formula	system	theory	remark	result
near-interface As dangling bond backed by Al, Ga and In (one each) in an Al2O3 on As-terminated In0.5Ga0.5As(001) stack	1.0 Å into the In0.5Ga0.5As from interface 2, the lower As-terminated (001) face of In0.5Ga0.5As against Al2O3, total charge -1, reaction: As-H → bare As + H in a nearby bond	r2SCAN + transition-state theory with a kT/h prefactor	one path at one site in one model; the bonds that change differ from those named; not checked against measurements	log10 of the zero-point-energy-corrected forward reaction frequency in Hz (s⁻¹) at 125 °C 2.5; log10 of the zero-point-energy-corrected forward reaction frequency in Hz (s⁻¹) at 400 °C 7.0; log10(k_reverse [s⁻¹]) at 125 °C, incl. ZPE 3.2; log10(k_reverse [s⁻¹]) at 400 °C, incl. ZPE 7.4
an O dangling bond (backed by one Si) near the interface of SiO2 on Si(001) (model 3)	5.3 Å into the amorphous SiO2 from interface 1, total charge 0, reaction: O-H → bare O + H on a nearby anion	r2SCAN + transition-state theory with a kT/h prefactor	one path at one site in one model; not checked against measurements	log10 of the zero-point-energy-corrected forward reaction frequency in Hz (s⁻¹) at 125 °C -22.5; log10 of the zero-point-energy-corrected forward reaction frequency in Hz (s⁻¹) at 400 °C -7.8; log10(k_reverse [s⁻¹]) at 125 °C, incl. ZPE 8.4; log10(k_reverse [s⁻¹]) at 400 °C, incl. ZPE 10.5
an N vacancy near the interface of SiO2 on the polar faces of Al0.25Ga0.75N	0.7 Å into the Al0.25Ga0.75N from interface 2, the N face, (000-1), of Al0.25Ga0.75N against SiO2, total charge +2, reaction: H in the N vacancy → the vacancy + H on a nearby anion	HISS + transition-state theory with a kT/h prefactor	one path at one site in one model; may include a change elsewhere in the stack; not checked against measurements	log10 of the zero-point-energy-corrected forward reaction frequency in Hz (s⁻¹) at 125 °C -7.7; log10 of the zero-point-energy-corrected forward reaction frequency in Hz (s⁻¹) at 400 °C 1.0
a regular Hf-O bond near the interface of orthorhombic Hf0.5Zr0.5O2(100) on amorphous Al2O3	0.0 Å into the amorphous Al2O3 from interface 1, total charge 0, reaction: among the atoms of Hf-O + H2, a step that breaks Hf-O and H-H and forms Zr-H, Al-H and O-H	RPBE + transition-state theory with a kT/h prefactor	one path at one site in one model; a more direct path may be much lower; more than one step, with one saddle converged; not checked against measurements	log10 of the zero-point-energy-corrected forward reaction frequency in Hz (s⁻¹) at 125 °C -13.2; log10 of the zero-point-energy-corrected forward reaction frequency in Hz (s⁻¹) at 400 °C -2.3; log10(k_reverse [s⁻¹]) at 125 °C, incl. ZPE -2.1; log10(k_reverse [s⁻¹]) at 400 °C, incl. ZPE 4.3
•N≡Si2Ga center near the Si3N4 interface with polar Al0.25Ga0.75N surfaces	1.5 Å into the amorphous Si3N4 from interface 1, the metal face, (0001), of Al0.25Ga0.75N against Si3N4, total charge 0, reaction: N-H + H′2 → N-H′ + HH′	RPBE + transition-state theory with a kT/h prefactor	one path at one site in one model; not checked against measurements	log10 of the zero-point-energy-corrected forward reaction frequency in Hz (s⁻¹) at 125 °C -4.1; log10 of the zero-point-energy-corrected forward reaction frequency in Hz (s⁻¹) at 400 °C 3.1; log10(k_reverse [s⁻¹]) at 125 °C, incl. ZPE -4.1; log10(k_reverse [s⁻¹]) at 400 °C, incl. ZPE 3.1
regular Si-O bond near the interface of HfO2/nitrided SiO2 on Si(001)	1.4 Å into the amorphous SiO2 from interface 2, the first interface of SiO2 with HfO2, total charge 0, reaction: Si-O + H2O → Si-OH + H-O	r2SCAN + transition-state theory with a kT/h prefactor	one path at one site in one model; the reactants have a lower arrangement; not checked against measurements	log10 of the zero-point-energy-corrected forward reaction frequency in Hz (s⁻¹) at 125 °C -0.3; log10 of the zero-point-energy-corrected forward reaction frequency in Hz (s⁻¹) at 400 °C 5.3
oxygen vacancy near the a-Al2O3/β-Ga2O3(-201) interface	6.0 Å into the β-Ga2O3 from interface 2, total charge +1, reaction: H in the O vacancy → the vacancy + H on a nearby anion	r2SCAN + transition-state theory with a kT/h prefactor	one path at one site in one model; not checked against measurements	log10 of the zero-point-energy-corrected forward reaction frequency in Hz (s⁻¹) at 125 °C -9.5; log10 of the zero-point-energy-corrected forward reaction frequency in Hz (s⁻¹) at 400 °C -0.1; log10(k_reverse [s⁻¹]) at 125 °C, incl. ZPE 4.3; log10(k_reverse [s⁻¹]) at 400 °C, incl. ZPE 8.0
a Si dangling bond (backed by three Si) near the interface of Al2O3 on Si(001)	0.5 Å into the Si from interface 2, the lower (001) face of Si against Al2O3, total charge 0, reaction: Si-H + HF → Si-F + H2	RPBE + transition-state theory with a kT/h prefactor	one path at one site in one model; not checked against measurements	log10 of the zero-point-energy-corrected forward reaction frequency in Hz (s⁻¹) at 125 °C 1.1; log10 of the zero-point-energy-corrected forward reaction frequency in Hz (s⁻¹) at 400 °C 6.2; log10(k_reverse [s⁻¹]) at 125 °C, incl. ZPE -7.8; log10(k_reverse [s⁻¹]) at 400 °C, incl. ZPE 0.9
SiO2 on strained Si0.75Ge0.25(001), lattice-matched in-plane to Si	Si dangling bond (backed by two Si and one Ge, a model of the Pb1 centre) near the interface, 1.0 Å into the Si0.75Ge0.25 from interface 1, total charge 0, reaction: Si• + H2S → Si-SH + H	HSE06 + transition-state theory with a kT/h prefactor	one path at one site in one model; the bonds that change differ from those named; an end point may not be fully relaxed; not checked against measurements	log10 of the zero-point-energy-corrected forward reaction frequency in Hz (s⁻¹) at 125 °C -5.2; log10 of the zero-point-energy-corrected forward reaction frequency in Hz (s⁻¹) at 400 °C 2.4; log10(k_reverse [s⁻¹]) at 125 °C, incl. ZPE 11.0; log10(k_reverse [s⁻¹]) at 400 °C, incl. ZPE 12.0
SiO2 on strained Si0.5Ge0.5(001), lattice-matched in-plane to Si	Si dangling bond (backed by two Si and one Ge, a centre of the Pb family) near the interface, 0.9 Å into the Si0.5Ge0.5 from interface 1, total charge 0, reaction: Si• + HF → Si-F + H	RPBE + transition-state theory with a kT/h prefactor	one path at one site in one model; the released atom ends up bonded, not free; an end point may not be fully relaxed; more than one step, with one saddle converged; not checked against measurements	log10 of the zero-point-energy-corrected forward reaction frequency in Hz (s⁻¹) at 125 °C 1.3; log10 of the zero-point-energy-corrected forward reaction frequency in Hz (s⁻¹) at 400 °C 6.3
oxygen vacancy near the a-SiO2/β-Ga2O3(-201) interface	1.5 Å into the amorphous SiO2 from interface 1, total charge +1, reaction: among the atoms of Si-H-Si, a step that breaks Ga-O, O-Si and Si-H and forms Ga-O, Ga-O and O-H	r2SCAN + transition-state theory with a kT/h prefactor	one path at one site in one model; a more direct path may be much lower; may include a change elsewhere in the stack; not checked against measurements	log10 of the zero-point-energy-corrected forward reaction frequency in Hz (s⁻¹) at 125 °C -23.0; log10 of the zero-point-energy-corrected forward reaction frequency in Hz (s⁻¹) at 400 °C -8.1; log10(k_reverse [s⁻¹]) at 125 °C, incl. ZPE -4.0; log10(k_reverse [s⁻¹]) at 400 °C, incl. ZPE 3.2
regular Si-O bond in the near-interface region of SiO2 on the polar surfaces of GaN	1.4 Å into the amorphous SiO2 from interface 2, the N face, (000-1), of GaN against SiO2, total charge 0, reaction: Si-O + H2 → Si-H + H-O	HISS + transition-state theory with a kT/h prefactor	one path at one site in one model; the bonds that change differ from those named; may include a change elsewhere in the stack; not checked against measurements	log10 of the zero-point-energy-corrected forward reaction frequency in Hz (s⁻¹) at 125 °C -29.4; log10 of the zero-point-energy-corrected forward reaction frequency in Hz (s⁻¹) at 400 °C -11.9; log10(k_reverse [s⁻¹]) at 125 °C, incl. ZPE -6.1; log10(k_reverse [s⁻¹]) at 400 °C, incl. ZPE 1.9